Computed values

According to r2SCAN+rVV10, aniline adsorbed on α-cristobalite SiO2(101) with 2.4 OSiMe3 and 2.4 OH per nm² (molecular adsorption, coverage 0.61 nm⁻²) (remark: distant slab atoms move, so it may depend on the cell's size; one of several forms of this termination) has a shortest H···N hydrogen-bond distance (surface O-H donor) of 1.85 angstrom and a largest Δd(C-N) on adsorption of 0.019 angstrom.